Relaxed structures from a DFT study of an ordered monolayer of the phosphonic acid C11H26NO3P (R-PO(OH)2 → RPO3H* + H*, R = 11-aminoundecyl, H* on a surface anion) on bare rutile SnO2(110)

They can include metastable forms, forms that only their symmetry keeps from distorting, and reference structures, such as a clean host or a free molecule. Many lattices were held, and may come from another functional. Learned potentials proposed many of the starting structures, and made any amorphous part.

A slab (22 C, 52 H, 2 N, 38 O, 2 P and 16 Sn atoms), relaxed in rev-vdW-DF2 with the first 24 atoms held:
132
Lattice="5.2423 3.6658 0 -3.8451 5.4987 0 0 0 48" pbc="T T F"
O 0.697 4.582 1
O 3.318 6.415 1
Sn -0.614 3.666 2.164
Sn 2.007 5.498 2.164
O 0.594 1.937 2.285
O 3.216 3.77 2.285
O -1.823 5.394 2.286
O 0.799 7.226 2.286
Sn 2.619 1.833 2.57
Sn 5.24 3.666 2.57
O 0.697 4.582 3.616
O 3.318 6.415 3.616
O 2.619 1.833 4.556
O 5.24 3.666 4.556
Sn 0.696 4.582 5.634
Sn 3.317 6.415 5.634
O 0.139 2.589 5.745
O 2.76 4.421 5.745
O -1.367 4.743 5.744
O 1.254 6.576 5.744
Sn 1.308 0.917 5.898
Sn 3.93 2.749 5.898
O 2.619 1.833 7.166
O 5.24 3.666 7.166
O 0.702 4.594 7.775
O 3.31 6.407 7.776
Sn -0.612 3.671 9.083
Sn 2.003 5.5 9.125
O 0.565 1.987 9.176
O 3.18 3.812 9.211
O -1.799 5.347 9.178
O 0.832 7.19 9.21
Sn -1.227 7.325 9.249
Sn -0.005 0.01 9.251
O -1.898 2.757 10.443
O 0.667 4.586 10.458
O 0 0.043 11.321
O -1.246 7.279 11.307
O 2.745 4.404 12.428
O 1.277 6.602 12.442
Sn -1.9 2.725 12.51
O 0.154 2.615 12.65
Sn 3.905 2.738 12.587
Sn 0.7 4.614 12.556
O -1.36 4.72 12.678
Sn -2.545 6.403 12.674
O 2.614 1.836 13.938
O 5.169 3.642 13.985
O 3.241 6.143 14.547
O 0.916 4.971 14.634
H 1.51 8.482 14.739
H -1.372 7.226 14.998
P 1.973 5.885 15.403
H -0.278 4.732 15.716
O 1.337 7.212 15.841
O 2.047 1.487 16.313
H 2.943 3.965 16.352
O -0.869 4.571 16.521
C 2.436 4.843 16.791
H 1.873 8.142 16.989
H 1.49 4.457 17.212
P -1.624 5.781 17.203
H -0.969 2.106 17.471
O -2.976 5.128 17.683
C 3.296 5.472 17.885
H 2.822 6.389 18.278
H 0.189 6.683 18.389
H 3.904 3.535 18.577
C -0.755 6.215 18.724
C 3.494 4.462 19.01
H 0.028 4.237 19.16
H -1.341 7.015 19.211
H 2.513 4.194 19.447
H 0.114 1.673 19.652
C -0.474 5.062 19.699
C -0.809 1.27 20.112
H -1.43 4.649 20.069
H 1.33 5.96 20.495
H 1.429 8.491 20.47
H -1.265 2.108 20.673
C 0.398 5.503 20.883
C 4.798 3.8 21.06
H 1.249 3.55 21.263
H -0.117 6.307 21.444
H 3.872 3.36 21.482
H 1.399 1.004 21.785
C 0.755 4.359 21.836
C 0.483 0.538 22.2
H -0.174 3.913 22.24
H -2.494 4.078 22.453
H 2.584 5.243 22.595
H 0 1.322 22.816
C 1.665 4.774 22.998
C -2.978 4.853 23.08
H 2.551 2.824 23.298
H 1.343 8.046 23.476
H 1.165 5.56 23.598
C 2.049 3.603 23.905
H -1.144 5.703 23.851
C -2.059 5.216 24.241
H 1.13 3.125 24.296
H -1.158 3.264 24.454
H 3.874 4.466 24.698
H -2.555 5.975 24.878
C -1.675 4.008 25.091
C 2.957 3.977 25.08
H -0.016 7.511 25.272
H 2.647 7.173 25.447
H 2.456 4.732 25.717
C 3.343 2.763 25.926
H 0.119 4.874 25.932
H 2.425 2.274 26.305
C -0.797 4.364 26.288
H 0.152 2.439 26.482
H 1.334 9.078 26.742
H -1.322 5.095 26.93
C 4.271 3.06 27.107
C -0.41 3.152 27.127
H 1.308 6.585 27.111
H -1.319 2.622 27.462
H 3.777 3.76 27.808
C 0.827 7.275 27.831
H 1.189 4.063 28.089
H -0.081 6.75 28.185
N 0.33 3.557 28.331
H -2.555 4.33 28.681
H 0.61 2.735 28.872
C 1.778 7.461 29.006
N 2.196 6.144 29.513
H 1.29 8.098 29.776
H 1.386 5.626 29.866
H 2.86 6.246 30.284

A slab (22 C, 52 H, 2 N, 38 O, 2 P and 16 Sn atoms), relaxed in rev-vdW-DF2 with the first 24 atoms held:
132
Lattice="5.2423 3.6658 0 -3.8451 5.4987 0 0 0 48" pbc="T T F"
O 0.697 4.582 1
O 3.318 6.415 1
Sn -0.614 3.666 2.164
Sn 2.007 5.498 2.164
O 0.594 1.937 2.285
O 3.216 3.77 2.285
O -1.823 5.394 2.286
O 0.799 7.226 2.286
Sn 2.619 1.833 2.57
Sn 5.24 3.666 2.57
O 0.697 4.582 3.616
O 3.318 6.415 3.616
O 2.619 1.833 4.556
O 5.24 3.666 4.556
Sn 0.696 4.582 5.634
Sn 3.317 6.415 5.634
O 0.139 2.589 5.745
O 2.76 4.421 5.745
O -1.367 4.743 5.744
O 1.254 6.576 5.744
Sn 1.308 0.917 5.898
Sn 3.93 2.749 5.898
O 2.619 1.833 7.166
O 5.24 3.666 7.166
O 0.707 4.588 7.774
O 3.306 6.414 7.776
Sn -0.612 3.67 9.081
Sn 2.004 5.499 9.124
Sn 2.61 1.838 9.249
O 0.556 1.98 9.173
O 3.19 3.818 9.207
O -1.789 5.354 9.177
O 0.823 7.183 9.211
Sn -3.841 5.497 9.251
O -1.911 2.775 10.44
O 0.686 4.557 10.455
O 2.555 1.842 11.306
O -3.815 5.496 11.321
O 2.783 4.443 12.442
O 1.223 6.578 12.419
Sn -1.948 2.79 12.507
Sn 3.902 2.739 12.588
Sn 0.718 4.586 12.553
O -1.347 4.758 12.643
Sn 1.285 0.923 12.674
O 0.111 2.614 12.678
O 2.612 1.834 13.939
O 1.336 9.12 13.985
O 3.019 6.452 14.543
O 1.118 4.673 14.629
H 4.624 4.023 14.736
H 2.451 1.751 15.002
P 2.341 5.351 15.4
H 0.474 3.634 15.704
O 3.366 4.295 15.835
O -1.769 6.944 16.313
H 0.859 6.913 16.336
O 0.112 3.13 16.502
C 1.514 6.143 16.783
H 4.42 4.482 16.983
P 0.995 2.018 17.196
H 0.829 5.384 17.202
H -2.244 3.902 17.47
O -0.076 0.966 17.677
C 2.383 6.75 17.883
H 3.084 5.998 18.287
H 2.441 3.433 18.391
H 0.75 7.972 18.543
C 1.682 2.699 18.718
C 1.481 7.281 18.992
H 0.072 4.098 19.128
H 2.236 1.882 19.217
H 0.894 6.446 19.423
C 0.674 3.349 19.677
H -2.332 5.087 19.654
H -0.04 2.587 20.038
C -3.023 4.348 20.104
H 4.501 3.948 20.443
H 2.111 4.75 20.495
H -2.388 3.641 20.675
C 1.362 4.026 20.871
C 1.253 8.731 21.04
H -0.204 5.479 21.223
H 1.937 3.271 21.443
H 0.528 8 21.451
H 1.271 1.022 21.785
C 0.388 4.746 21.807
H -0.347 4.02 22.205
C -3.317 5.805 22.19
H -1.037 1.773 22.445
H 1.819 6.18 22.577
H -2.739 5.09 22.808
C 1.068 5.469 22.974
C -0.47 1.055 23.07
H -0.481 6.954 23.261
H 4.021 4.005 23.459
H 1.637 4.739 23.582
H 0.935 2.503 23.846
C 0.085 6.223 23.873
C 0.176 1.796 24.236
H -0.672 5.514 24.261
H -1.393 3.265 24.468
H 1.496 7.663 24.667
H 0.736 1.075 24.864
C 0.737 6.953 25.049
C -0.828 2.554 25.102
H 3.013 2.925 25.284
H 3.664 5.51 25.499
H 1.284 6.227 25.681
H 0.571 4.029 25.856
C -0.277 7.7 25.913
C -0.169 3.31 26.254
H -1.028 6.979 26.286
H -1.745 4.764 26.508
H 4.917 3.677 26.756
H 0.403 2.596 26.879
C 4.171 2.937 27.109
C -1.162 4.061 27.132
H 2.518 4.319 27.283
H -1.897 3.336 27.545
H 0.873 7.71 27.741
C 3.097 3.638 27.937
N -0.467 4.844 28.165
H 2.375 2.889 28.314
H -0.862 1.504 28.76
H 0.122 4.243 28.752
H -1.14 5.295 28.791
C 3.62 4.441 29.122
H 1.98 5.691 29.194
H 4.136 3.771 29.832
N 2.493 5.069 29.826
H 2.813 5.629 30.618

A slab (22 C, 52 H, 2 N, 38 O, 2 P and 16 Sn atoms), relaxed in rev-vdW-DF2 with the first 24 atoms held:
132
Lattice="5.2423 3.6658 0 -3.8451 5.4987 0 0 0 48" pbc="T T F"
O 0.697 4.582 1
O 3.318 6.415 1
Sn -0.614 3.666 2.164
Sn 2.007 5.498 2.164
O 0.594 1.937 2.285
O 3.216 3.77 2.285
O -1.823 5.394 2.286
O 0.799 7.226 2.286
Sn 2.619 1.833 2.57
Sn 5.24 3.666 2.57
O 0.697 4.582 3.616
O 3.318 6.415 3.616
O 2.619 1.833 4.556
O 5.24 3.666 4.556
Sn 0.696 4.582 5.634
Sn 3.317 6.415 5.634
O 0.139 2.589 5.745
O 2.76 4.421 5.745
O -1.367 4.743 5.744
O 1.254 6.576 5.744
Sn 1.308 0.917 5.898
Sn 3.93 2.749 5.898
O 2.619 1.833 7.166
O 5.24 3.666 7.166
O -1.931 2.768 7.776
O 0.678 4.594 7.775
Sn -0.621 3.674 9.122
Sn 2 5.506 9.09
O 0.56 1.992 9.169
Sn 5.228 3.678 9.239
O 3.175 3.82 9.152
O -1.799 5.359 9.215
O 0.822 7.19 9.208
Sn 2.612 1.844 9.255
O 0.719 4.58 10.455
O 3.313 6.385 10.455
O 2.588 1.899 11.321
O 5.174 3.728 11.281
O -1.4 4.768 12.392
Sn -1.945 2.784 12.541
Sn 0.656 4.622 12.541
Sn 1.27 0.931 12.623
O 0.119 2.625 12.553
Sn 3.921 2.789 12.63
O 1.246 6.589 12.585
O 2.713 4.471 12.742
O 5.237 3.67 13.917
O -1.206 7.289 13.92
O 0.309 4.6 14.628
O -1.786 3.027 14.658
H -1.181 7.355 14.942
H 1.312 8.952 15.123
P -0.56 3.615 15.437
H 3.088 5.253 15.619
O 0.234 2.355 15.9
H 1.228 2.395 16.218
O 1.12 8.7 16.263
O 2.844 4.722 16.427
O 2.636 2.189 16.474
H -1.732 5.322 16.651
P 3.557 3.366 16.838
C -1.165 4.422 16.931
H -1.884 3.71 17.378
H 0.646 5.497 17.416
C -0.029 4.77 17.901
H 0.578 3.867 18.1
H -0.332 1.622 18.397
C 3.651 3.521 18.62
H 2.658 3.89 18.934
H -1.178 6.203 19.04
H -0.077 8.015 19.048
C -0.481 0.792 19.11
H -3.374 5.732 19.127
C -0.511 5.344 19.237
H 1.334 6.434 19.51
H -1.123 4.593 19.777
C 0.664 5.788 20.116
H 1.275 4.905 20.385
H 3.65 5.778 20.405
C -0.79 1.357 20.497
H 0.934 2.667 20.482
H 4.044 4.223 21.145
C 0.425 1.974 21.182
H -0.394 7.374 21.154
H 1.157 1.175 21.404
C 0.282 6.533 21.399
H 2.087 7.72 21.474
H -0.3 5.862 22.06
H -0.596 3.567 22.227
C 1.499 7.07 22.156
H 2.169 6.23 22.421
C 0.073 2.719 22.468
H 1.906 3.863 22.555
H -0.514 2.05 23.129
C 1.296 3.227 23.227
H 4.344 3.211 23.159
C 1.156 7.859 23.421
H 1.94 2.368 23.496
H -2.25 5.336 23.464
H 0.565 7.221 24.106
C -2.853 4.716 24.158
H 0.318 4.884 24.216
H -2.206 3.864 24.44
C 0.949 4.017 24.489
H 2.805 5.115 24.578
H 0.021 0.895 25.117
H 0.325 3.386 25.152
C 2.18 4.497 25.254
C -3.183 5.539 25.405
H -1.344 6.691 25.426
H 2.8 3.63 25.548
C -1.938 6.065 26.118
H 1.451 8.596 26.102
H 1.197 6.163 26.238
H -1.284 5.214 26.393
H -1.561 2.785 26.514
C 1.85 5.311 26.506
H 0.909 2.213 27.096
H 1.268 4.675 27.204
C 3.1 5.823 27.219
C 1.59 1.387 27.363
H 3.748 4.974 27.494
N 2.813 1.99 27.92
H 1.035 0.756 28.09
H -0.376 6.76 28.215
H 2.065 7.446 28.203
H -0.765 4.158 28.422
C 2.792 6.646 28.466
H 2.589 2.536 28.756
N -1.208 3.496 29.066
H 2.301 6.001 29.218
H -1.409 4.015 29.924

A slab (22 C, 52 H, 2 N, 54 O, 2 P and 24 Sn atoms), relaxed in rev-vdW-DF2 with the first 36 atoms held:
156
Lattice="-9.0874 1.8329 0 1.2239 -7.3316 0 0 0 48" pbc="T T F"
O -0.701 -4.583 1
O -7.167 -0.917 1
O -4.546 0.916 1
Sn -2.011 -5.499 2.164
Sn 0.61 -3.666 2.164
Sn -5.856 0 2.164
O -5.841 -5.604 2.286
O -3.22 -3.771 2.286
O -7.269 -3.562 2.285
O -0.599 -1.938 2.286
O -4.648 -1.729 2.285
O -2.027 0.104 2.285
Sn -5.245 -3.666 2.57
Sn -2.623 -1.833 2.57
Sn -0.002 0 2.57
O -0.701 -4.583 3.616
O -7.167 -0.917 3.616
O -4.546 0.916 3.616
O -5.245 -3.666 4.556
O -2.624 -1.833 4.556
O -0.003 0 4.556
Sn -0.701 -4.582 5.634
Sn -7.167 -0.917 5.634
Sn -4.546 0.916 5.634
O -1.258 -6.576 5.745
O -2.765 -4.422 5.744
O -7.725 -2.91 5.745
O -0.144 -2.589 5.744
O -5.103 -1.077 5.745
O -6.61 1.077 5.744
Sn -6.555 -4.582 5.898
Sn -3.934 -2.749 5.898
Sn -1.313 -0.916 5.898
O -5.245 -3.666 7.166
O -2.623 -1.833 7.166
O -0.002 0 7.166
O -0.7 -4.584 7.776
O -7.159 -0.931 7.778
O -4.534 0.908 7.775
Sn -2.004 -5.5 9.113
Sn 0.613 -3.671 9.108
Sn -5.852 -0.007 9.096
O -5.804 -5.655 9.166
O -3.187 -3.817 9.196
Sn -5.243 -3.677 9.248
O -7.295 -3.521 9.192
O -0.561 -1.986 9.17
Sn -2.613 -1.835 9.242
O -4.674 -1.693 9.224
O -2.051 0.147 9.194
Sn -9.082 1.827 9.253
O -3.339 -6.41 10.442
O -0.687 -4.58 10.458
O -7.172 -0.903 10.463
O -5.268 -3.701 11.315
O -2.575 -1.84 11.298
O -9.028 1.77 11.303
O -1.24 -6.615 12.441
O -2.745 -4.432 12.476
O -5.087 -1.073 12.531
Sn -7.151 -0.944 12.542
Sn -4.514 0.902 12.518
Sn -0.675 -4.631 12.555
O -7.709 -2.935 12.556
Sn -3.923 -2.754 12.553
O -0.126 -2.643 12.648
Sn -1.271 -0.935 12.648
Sn -6.552 -4.622 12.682
O -6.568 1.045 12.691
O -2.677 -1.811 13.949
O -5.209 -3.62 13.963
O -0.017 0.002 13.968
O -3.07 -6.254 14.617
O -0.897 -4.819 14.632
O -7.078 -1.116 14.595
H -4.613 -3.94 14.719
H -2.552 -2.465 14.715
H -8.782 1.182 14.996
P -2.246 -5.111 15.366
O -3.109 -3.859 15.522
H -5.387 0.542 15.646
P -7.355 -0.423 15.934
O -8.557 0.538 15.934
H -1.678 -0.033 16.416
O -6.043 0.328 16.393
H -6.008 -2.933 16.474
H -3.356 -0.588 16.525
H 0.602 -4.121 16.738
C -1.876 -5.816 16.986
C -2.606 0.063 17.008
C -7.654 -1.69 17.154
C -6.435 -2.576 17.429
H -1.15 -5.137 17.466
H -2.814 -5.719 17.563
H -7.541 -4.399 17.75
H -5.094 -4.973 17.797
H -1.196 -2.146 17.868
H -5.646 -1.978 17.921
H -8.017 -1.206 18.077
H -2.895 -2.502 18.188
C -6.814 -3.77 18.3
C -2.358 -0.416 18.442
C -2.033 -1.908 18.551
C -5.622 -4.631 18.705
H -1.531 0.172 18.885
H -5.621 0.196 19.026
H -8.018 0.91 18.96
H -3.25 -0.193 19.06
H -7.336 -3.412 19.21
H -4.899 -4.019 19.279
H -0.604 -4.128 19.448
C -6.047 -5.839 19.535
H -2.304 -4.394 19.85
C -6.116 0.58 19.939
C -1.675 -2.323 19.982
C -1.405 -3.819 20.15
H -4.905 -1.897 20.306
H -0.785 -1.755 20.314
H -7.319 -1.185 20.285
H -6.576 -5.492 20.446
H -4.124 -6.155 20.472
H -2.492 -2.023 20.666
C -6.552 -0.59 20.82
H 0.127 -5.973 20.987
C -5.4 -1.511 21.219
H -1.558 -6.305 21.384
C -0.991 -4.218 21.569
H -4.193 -3.974 21.553
H -6.621 -3.259 21.554
C -0.678 -5.709 21.702
H -7.051 -0.208 21.732
H -4.627 -0.925 21.756
H -0.1 -3.633 21.863
C -5.842 -2.684 22.092
H -1.793 -3.947 22.281
H -0.219 -0.425 22.427
C -4.697 -3.62 22.475
H -3.634 -6.082 22.724
H -5.987 -5.33 22.724
H -1.859 -0.925 22.858
H -6.33 -2.293 23.006
C -0.254 -6.134 23.109
H -3.931 -3.071 23.054
C -1.026 -0.263 23.166
C -5.166 -4.827 23.278
H 0.581 -5.487 23.443
N -4.05 -5.729 23.593
H -1.088 -5.959 23.814
H -0.444 -2.699 24.034
H -5.623 0.78 24.094
H -5.599 -4.482 24.234
N 0.18 -1.994 24.44
C -0.514 -0.698 24.535
H -7.649 -5.454 24.904
H -1.358 -0.701 25.257
H -8.654 -0.504 25.37

A slab (22 C, 52 H, 2 N, 54 O, 2 P and 24 Sn atoms), relaxed in rev-vdW-DF2 with the first 36 atoms held:
156
Lattice="7.8635 5.4987 0 -3.8451 5.4987 0 0 0 48" pbc="T T F"
O 0.697 4.582 1
O 3.318 6.415 1
O 5.939 8.248 1
Sn -0.614 3.666 2.164
Sn 2.007 5.498 2.164
Sn 4.628 7.331 2.164
O 0.594 1.937 2.285
O 3.216 3.77 2.285
O -1.823 5.394 2.286
O 5.837 5.603 2.285
O 0.799 7.226 2.286
O 3.42 9.059 2.286
Sn 2.619 1.833 2.57
Sn 5.24 3.666 2.57
Sn 7.861 5.499 2.57
O 0.697 4.582 3.616
O 3.318 6.415 3.616
O 5.939 8.248 3.616
O 2.619 1.833 4.556
O 5.24 3.666 4.556
O 7.861 5.499 4.556
Sn 0.696 4.582 5.634
Sn 3.317 6.415 5.634
Sn 5.939 8.248 5.634
O 0.139 2.589 5.745
O 2.76 4.421 5.745
O -1.367 4.743 5.744
O 5.381 6.254 5.745
O 1.254 6.576 5.744
O 3.875 8.409 5.744
Sn 1.308 0.917 5.898
Sn 3.929 2.749 5.898
Sn 6.551 4.582 5.898
O 2.619 1.833 7.166
O 5.24 3.666 7.166
O 7.861 5.499 7.166
O 0.693 4.577 7.773
O 3.321 6.416 7.776
O 5.94 8.247 7.774
Sn -0.616 3.665 9.107
Sn 2.01 5.502 9.092
Sn 4.624 7.33 9.109
Sn 2.626 1.837 9.247
O 0.568 1.981 9.217
O 3.184 3.818 9.181
O -1.794 5.354 9.209
Sn 7.853 5.494 9.244
O 5.799 5.646 9.177
O 0.833 7.183 9.17
O 3.446 9.011 9.174
Sn 5.239 3.665 9.256
O 0.705 4.605 10.44
O 5.927 8.245 10.441
O 3.305 6.41 10.472
O -1.169 7.354 11.311
O 1.392 9.147 11.31
O 3.972 10.962 11.296
O 0.146 2.592 12.409
Sn 1.294 0.92 12.524
Sn 0.687 4.571 12.511
O -1.378 4.741 12.464
O 5.395 6.25 12.549
Sn 5.952 8.227 12.527
Sn 3.337 6.399 12.564
O 3.903 8.391 12.585
O 2.738 4.415 12.656
O 1.267 6.54 12.693
Sn 0.114 8.253 12.69
Sn 2.69 10.046 12.682
O -0.007 0.082 13.939
O 2.533 1.841 13.956
O 1.41 9.141 13.988
O -1.668 2.845 14.601
O 0.398 4.424 14.612
O 3.555 6.468 14.63
H -3.245 5.251 14.696
H -1.198 6.681 14.708
H 1.717 8.443 15.113
P -0.96 4.019 15.34
O -1.862 5.241 15.5
H 1.465 4.951 15.645
P 2.853 6.631 15.977
O 1.891 7.85 16.022
H 1.358 2.55 16.118
O 2.08 5.318 16.371
H 5.707 5.636 16.517
H 0.248 1.39 16.843
C 0.681 2.396 16.975
C -0.423 3.46 16.961
H 4.567 7.775 17.107
C 4.057 6.813 17.289
H 4.519 4.692 17.428
C 5.059 5.656 17.413
H -0.6 6.992 17.443
H -1.322 3.137 17.515
H -0.072 4.381 17.457
H 3.741 10.105 17.996
H 3.474 6.933 18.222
C 1.501 2.475 18.263
H 1.942 3.487 18.333
H -1.678 5.92 18.347
C -1.232 6.933 18.349
C 5.906 5.788 18.682
H 6.444 6.754 18.674
H 1.296 5.928 18.856
H 2.528 9.187 18.904
C 3.068 10.154 18.876
H 0.831 2.371 19.14
H -2.276 3.634 19.508
H 0.158 8.092 19.531
H 5.234 5.83 19.563
C -0.358 7.113 19.588
C 0.674 6.004 19.769
H 0.149 5.031 19.856
H -3.426 5.789 20.11
H 3.203 4.99 20.239
C 3.9 10.321 20.15
H 4.376 8.227 20.432
C 4.908 9.197 20.381
H -0.999 7.161 20.491
H -0.403 2.793 20.926
H 2.105 7.165 20.91
C 1.572 6.197 20.989
H 3.226 10.383 21.026
H 2.054 4.103 21.238
C 2.587 5.07 21.157
H 5.137 4.049 21.584
H -1.633 4.875 21.625
C -2.122 3.881 21.651
C -1.055 2.802 21.822
H 0.943 6.272 21.899
H 6.327 7.304 21.854
H 1.578 2.017 22.247
H 4.033 6.216 22.29
C 3.507 5.244 22.365
C 4.52 4.109 22.5
H 5.059 9.377 22.523
H 3.989 3.141 22.578
H 0.508 0.929 23.139
C 0.943 1.947 23.149
C -0.179 2.983 23.064
H 0.264 3.999 23.051
H 2.89 5.304 23.285
H 5.992 5.213 23.639
C 5.441 4.255 23.704
H 2.095 7.759 23.699
N 2.58 8.662 23.727
H -0.812 2.928 23.972
H -1.195 5.719 24.188
N -0.868 6.682 24.311
C 1.829 2.104 24.379
H 2.227 3.135 24.415
H 4.818 4.311 24.625
H 3.13 8.679 24.59
H -0.336 6.702 25.185
H 1.209 1.969 25.291

A slab (22 C, 52 H, 2 N, 54 O, 2 P and 24 Sn atoms), relaxed in rev-vdW-DF2 with the first 36 atoms held:
156
Lattice="-9.0874 1.8329 0 1.2239 -7.3316 0 0 0 48" pbc="T T F"
O -0.701 -4.583 1
O -7.167 -0.917 1
O -4.546 0.916 1
Sn -2.011 -5.499 2.164
Sn 0.61 -3.666 2.164
Sn -5.856 0 2.164
O -5.841 -5.604 2.286
O -3.22 -3.771 2.286
O -7.269 -3.562 2.285
O -0.599 -1.938 2.286
O -4.648 -1.729 2.285
O -2.027 0.104 2.285
Sn -5.245 -3.666 2.57
Sn -2.623 -1.833 2.57
Sn -0.002 0 2.57
O -0.701 -4.583 3.616
O -7.167 -0.917 3.616
O -4.546 0.916 3.616
O -5.245 -3.666 4.556
O -2.624 -1.833 4.556
O -0.003 0 4.556
Sn -0.701 -4.582 5.634
Sn -7.167 -0.917 5.634
Sn -4.546 0.916 5.634
O -1.258 -6.576 5.745
O -2.765 -4.422 5.744
O -7.725 -2.91 5.745
O -0.144 -2.589 5.744
O -5.103 -1.077 5.745
O -6.61 1.077 5.744
Sn -6.555 -4.582 5.898
Sn -3.934 -2.749 5.898
Sn -1.313 -0.916 5.898
O -5.245 -3.666 7.166
O -2.623 -1.833 7.166
O -0.002 0 7.166
O -0.691 -4.589 7.773
O -7.17 -0.917 7.774
O -4.537 0.904 7.775
Sn -2.008 -5.503 9.095
Sn -8.474 -1.832 9.11
Sn -5.855 -0.003 9.101
O -5.805 -5.65 9.166
Sn -7.857 -5.499 9.243
O -3.185 -3.82 9.163
O -7.296 -3.516 9.189
O -0.569 -1.981 9.199
O -4.677 -1.686 9.186
O -2.055 0.142 9.225
Sn -5.239 -3.669 9.253
Sn -2.625 -1.843 9.251
O -0.72 -4.572 10.44
O -3.33 -6.402 10.457
O -7.154 -0.912 10.453
O -7.813 -5.504 11.298
O -5.19 -3.72 11.302
O -2.66 -1.866 11.318
O -7.714 -2.942 12.448
O -1.242 -6.565 12.512
Sn -0.674 -4.589 12.519
O -0.131 -2.593 12.472
Sn -7.146 -0.957 12.545
Sn -1.308 -0.915 12.546
Sn -4.528 0.891 12.534
O -5.093 -1.098 12.565
Sn -6.514 -4.593 12.653
O -2.726 -4.45 12.682
Sn -3.942 -2.791 12.696
O -6.589 1.027 12.651
O 1.157 -7.298 13.943
O -5.257 -3.682 13.982
O -2.598 -1.774 13.962
O -0.472 -4.395 14.629
O -7.379 -1.13 14.62
O -4.382 0.729 14.591
H -2.011 -2.089 14.725
H 0.054 -0.615 14.714
H -4.993 -4.449 15.068
P 0.363 -3.246 15.358
O -0.497 -1.994 15.526
H -1.632 -4.831 15.643
P -3.521 -5.943 15.922
O -4.849 -5.147 15.913
H -7.095 -3.722 16.189
O -2.347 -4.977 16.355
H -5.519 -0.676 16.668
H -2.887 -0.663 16.669
H 0.405 -6.055 16.79
C -7.83 -3.549 16.993
C -8.317 -2.095 16.973
C -4.881 0.09 17.147
H -7.558 -1.415 17.399
H -0.135 -3.814 17.593
H -4.004 -2.612 17.614
C -3.523 -0.5 17.558
H -7.842 1.467 17.68
H -5.424 0.484 18.021
H -2.992 0.236 18.188
C -7.195 -3.883 18.345
H -1.558 -2.237 18.277
C -3.677 -1.822 18.318
H -6.219 -3.364 18.409
C -6.989 -5.377 18.601
H -0.098 -0.351 18.832
H -2.581 -4.398 18.895
C -2.384 -2.249 19.013
H -4.479 -1.724 19.075
H -7.816 -3.464 19.16
H -7.075 -0.411 19.331
H -5 -5.261 19.423
C -6 -5.616 19.743
C -2.461 -3.625 19.679
H -2.124 -1.489 19.777
H -0.315 -3.782 19.932
C -7.13 0.263 20.209
H -1.183 -6.087 20.257
H -3.368 -3.681 20.313
C -1.231 -3.943 20.531
H -4.997 0.178 20.54
H -6.273 -4.979 20.607
H -8.065 -0.014 20.731
H -6.028 -2.15 20.858
C -1.214 -5.364 21.099
C -5.927 -0.003 21.115
H -1.171 -3.212 21.363
H -8.178 -3.493 21.517
H -2.159 -5.565 21.639
H -1.035 -0.395 21.589
C -5.905 -1.421 21.684
H -3.756 -1.674 21.782
H -5.906 0.731 21.944
C -0.026 -5.623 22.028
H -4.9 -3.901 22.289
H -6.777 -1.563 22.351
C 0.1 -7.078 22.484
C -4.629 -1.756 22.458
H -8.737 -0.226 22.848
H -6.869 -5.125 22.893
H -0.102 -4.961 22.915
H -2.055 -0.06 22.994
H -2.567 -3.604 23.051
C -4.679 -3.154 23.074
H -4.475 -1 23.253
C -7.784 -5.486 23.397
C -3.395 -3.569 23.78
H -5.521 -3.198 23.792
C -8.802 0.374 23.774
H -6.779 0.509 24.158
H -7.886 -4.881 24.319
H -0.597 -1.837 24.32
N -3.536 -4.918 24.357
H -3.122 -2.796 24.532
N -7.61 0.08 24.58
H -2.643 -5.242 24.738
H -4.193 -4.889 25.143
H -7.705 0.492 25.512

A slab (11 C, 26 H, 1 N, 35 O, 1 P and 16 Sn atoms), relaxed in rev-vdW-DF2 with the first 24 atoms held:
90
Lattice="-6.4663 3.6658 0 -5.2423 -3.6658 0 0 0 48" pbc="T T F"
O -7.167 -0.917 1
O -4.546 0.916 1
Sn -5.856 0 2.164
Sn -3.235 1.833 2.164
O -4.648 -1.729 2.285
O -9.686 -0.105 2.286
O -2.027 0.104 2.285
O -7.065 1.728 2.286
Sn -2.623 -1.833 2.57
Sn -0.002 0 2.57
O -7.167 -0.917 3.616
O -4.546 0.916 3.616
O -2.624 -1.833 4.556
O -0.003 0 4.556
Sn -7.167 -0.917 5.634
Sn -4.546 0.916 5.634
O -5.103 -1.077 5.745
O -9.231 -0.756 5.744
O -2.482 0.756 5.745
O -6.61 1.077 5.744
Sn -3.934 -2.749 5.898
Sn -1.313 -0.916 5.898
O -2.623 -1.833 7.166
O -0.002 0 7.166
O -7.171 -0.915 7.784
O -4.544 0.922 7.783
Sn -5.853 -0.001 9.105
Sn -3.236 1.834 9.128
Sn -2.62 -1.828 9.243
O -4.675 -1.688 9.206
O -9.656 -0.146 9.211
Sn -0.005 0 9.243
O -2.058 0.151 9.176
O -7.033 1.685 9.2
O -7.149 -0.914 10.466
O -4.549 0.9 10.47
O -2.611 -1.801 11.305
O -0.034 0.007 11.306
O -9.243 -0.738 12.435
O -2.465 0.738 12.518
Sn -3.947 -2.724 12.561
O -5.119 -1.048 12.629
Sn -7.176 -0.92 12.555
Sn -4.531 0.926 12.568
O -6.598 1.071 12.644
Sn -7.766 2.739 12.662
O -5.233 -3.601 13.969
O -2.68 -1.813 13.963
O -7.444 -1.012 14.6
O -4.344 1.147 14.625
H -11.101 -0.241 14.738
H -9.059 1.197 14.739
P -8.774 -1.385 15.348
O -9.649 -0.143 15.569
H -1.748 0.168 15.799
H -3.116 -0.56 16.649
C -2.319 0.199 16.743
C -2.956 1.587 16.906
H -6.823 1.906 16.86
H -7.46 -1.35 17.283
H -3.797 1.574 17.616
C -7.311 2.087 17.839
H -5.763 -3.107 17.877
C -1.375 -0.146 17.894
H -8.16 1.377 17.891
H -5.42 0.062 18.013
H -1.889 0.014 18.862
H -5.444 2.474 18.851
C -5.83 0.347 19.004
C -6.313 1.796 18.961
H -3.857 -1.615 19.115
H -6.7 -0.32 19.166
H -3.922 0.768 19.939
H -6.77 2.054 19.936
C -4.283 -1.359 20.106
C -4.781 0.086 20.085
H -5.142 -2.046 20.244
H -8.793 0.352 20.184
H -2.387 -0.942 21.06
H -5.195 0.351 21.077
C -3.242 -1.634 21.191
C -9.209 0.587 21.184
H -7.249 -1.283 21.29
H -10.054 -0.109 21.335
H -7.315 1.037 22.12
H -3.673 -1.392 22.182
N -7.711 -1.092 22.183
C -8.148 0.308 22.244
H -7.032 -1.301 22.918
H -8.575 0.485 23.246
